Task: estimate the RPBE//rev-vdW-DF2 result for SiHCl2(ads) → SiCl2(ads) + H(ads) on the Cu(111) surface (remark: not checked against measurements).
Answer: reaction energy (each species adsorbed separately) -0.05 eV

Task: estimate the optB88-vdW//rev-vdW-DF2 result for the reaction HCl* + O* → OH* + Cl* on Si-terminated CoSi2(111) (remark: not checked against measurements).
Answer: reaction energy (each species adsorbed separately) -1.23 eV

Q: What does r²SCAN+rVV10//rev-vdW-DF2 give for SiHF(ads) → SiH(ads) + F(ads) on the Mo(110) surface (remark: not checked against measurements)?
A: The reaction energy (each species adsorbed separately) is 0.07 eV.

Task: estimate the rev-vdW-DF2//r²SCAN+rVV10 result for the reaction O-H* + MoO2(acac)2 → O-MoO2(acac)* + Hacac (MoO2(acac)2 = bis(acetylacetonato)dioxomolybdenum) on amorphous Ta2O5 with 4.7 OH per 100 Å² of surface (in-plane cell area 1.27 nm²) (remark: not checked against measurements; one patch of a glass that a learned potential made; the slab has a lower form).
Answer: reaction energy (from the separated reactants to the adsorbed products) -1.80 eV, reaction energy (from the separated reactants to the separated products) -0.85 eV, reaction energy (from the separated reactants to the separated products, with the surface annealed) -1.14 eV and desorption energy of the gaseous product 0.95 eV

Task: estimate the optB88-vdW//rev-vdW-DF2 result for the reaction WOF4* + AlH2* → WOF3* + AlH2F* on W(110) (remark: this method puts whole depositions too far uphill).
Answer: reaction energy (each species adsorbed separately) -1.74 eV

Task: estimate the rev-vdW-DF2 result for the reaction CHCHCHCCCO* → CHCHCHCC* + CO* on Ru(10-11) (remark: not checked against measurements).
Answer: reaction energy (each species adsorbed separately) -0.93 eV

Task: estimate the optB88-vdW//rev-vdW-DF2 result for the elementary step CH3OH* → CH3O* + H* on the Si-terminated (011) surface of MnP-type RhSi (axes b < a < c) (remark: not checked against measurements).
Answer: reaction energy (each species adsorbed separately) -0.86 eV

Q: What does rev-vdW-DF2//r²SCAN+rVV10 give for the reaction O-H* + Zr(NMe2)4 → O-Zr(NMe2)3* + HNMe2 (Zr(NMe2)4 = tetrakis(dimethylamido)zirconium) at a full inhibitor layer of (dimethylamino)trimethylsilane (bound by SiMe3(NMe2) + H* → SiC3H9* + C2H7N; 2.8 per nm²), less one molecule per cell, on amorphous SiO2 with 4.1 OH per 100 Å² of surface (in-plane cell area 1.45 nm²) (remark: not checked against measurements; one patch of a glass that a learned potential made; the slab has a lower form)?
A: The reaction energy (from the separated reactants to the adsorbed products) is -1.56 eV and the reaction energy (from the separated reactants to the separated products) is -0.77 eV.